Within LAK on r2SCAN geometries, an O atom (of a hydroxyl; neighbours Ga at 2.19 Å (which has 6 O), In at 2.25 Å (5 O), In at 2.31 Å (6 O); H at 0.971 Å; 0.97 Å from the defect) at interstitial H (charge +1; as a hydroxyl; nearest metals Ga at 2.5 Å, In at 2.6 Å, Ga at 2.6 Å, In at 2.6 Å and Ga at 2.7 Å) in In-Ga-O in the amorphous phase (In:Ga at. ratio 1:5) (remark: such values missed their lab check; a learned potential made the glass) is found to have a ¹⁷O quadrupole coupling C_Q (eQV_zz/h) of -6.55 MHz and a quadrupolar asymmetry of 0.34. An O atom (bonded to 2 In and 2 Zn; 3.86 Å from the defect) at interstitial H (charge +1; as a hydroxyl; nearest metals Zn at 2.4 Å, Ga at 2.4 Å, Zn at 2.6 Å, In at 2.7 Å and Ga at 3.3 Å) in amorphous In-Ga-Zn oxide (In:Ga:Zn = 1:1:4) was studied in r2SCAN (remark: such values missed their lab check; a learned potential made the glass; includes a lasting rearrangement of the glass), where its ¹⁷O quadrupole coupling C_Q (eQV_zz/h) equals -1.66 MHz and its quadrupolar asymmetry equals 0.88. An O atom (bonded to 1 Ga and 3 Zn at 1.89 to 2.06 Å) in Ga-Zn-O in the amorphous phase (Ga:Zn at. ratio 1:5) (melt-quench model no. 7, without defects) was studied in HSE06 on r2SCAN geometries (remark: such values missed their lab check; a learned potential made the glass; the sign means little, as η is near 1), where its ¹⁷O quadrupole coupling C_Q (eQV_zz/h) equals -2.50 MHz. An O atom (bonded to 3 In and 1 Zn; to 4 In without the defect; 3.13 Å from the defect) at an O vacancy holding two H (charge 0; as two H on metals; the missing O was bonded to 3 In; nearest metals In at 1.8 Å, In at 2.2 Å, In at 2.3 Å, In at 3.1 Å and In at 3.3 Å) in amorphous In-Zn oxide (In:Zn = 5:1) was studied in HSE06 on r2SCAN geometries (remark: such values missed their lab check; a learned potential made the glass; includes a lasting rearrangement of the glass), where its ¹⁷O quadrupole coupling C_Q (eQV_zz/h) equals 1.91 MHz.